Calculated properties

PET-OMat-S (machine-learned potential) gives Li2HfWO6 (R3) a min. optical phonon freq. at Γ (imag. as negative) of 149.9 cm-1.

PBE+D3(BJ) predicts that SnPtS₄ (P2/m) (-1.5% (001) biaxial strain) has a min. optical phonon freq. at Γ (imag. as negative) of 101.6 cm-1.

PET-OMat-S (machine-learned potential) predicts that LiCu₂ (P3̄m1) has a min. optical phonon freq. at Γ (imag. as negative) of 80.82 cm-1.

SevenNet-l3i5 (machine-learned potential) predicts that AgCuHgI4 (P222) (+1.6% biaxial strain in the (100) plane) has a min. optical phonon freq. at Γ (imag. as negative) of 27.37 cm-1.

DFT (LDA) predicts that Zr₃CN (R3c) has a min. optical phonon freq. at Γ (imag. as negative) of 135.5 cm-1.

DFT-PBEsol gives MgCdNF (P3m1) (-1.5% (0001) biaxial strain) a min. optical phonon freq. at Γ (imag. as negative) of 58.62 cm-1.

DFT-PBEsol predicts that rutile ZnF₂ has a min. optical phonon freq. at Γ (imag. as negative) of 57.97 cm-1, a ⟨ε∞⟩ of 2.582, a long-wavelength refractive index n∞ averaged over polarisation directions of 1.607 and a birefringence Δn (ne − no) of 0.031. As measured, it has a refractive index of 1.497 (rutile, single crystal).

DFT-PBE gives SnSrHf2O6 (P4/mmm) (at 3 GPa) a min. optical phonon freq. at Γ (imag. as negative) of -138.2 cm-1.